{"compound": "parascandolaite (potassium magnesium fluoride)", "method": "r²SCAN", "rms displacement along one axis at 0 K (K) [Å]": 0.056, "rms displacement along one axis at 0 K (Mg) [Å]": 0.048, "rms displacement along one axis at 0 K (F) [Å]": 0.063}
{"compound": "C14 NbCo2", "space_group": "P63/mmc", "method": "r²SCAN", "rms displacement along one axis at 0 K (Nb) [Å]": 0.039, "rms displacement along one axis at 0 K (Co) [Å]": 0.041}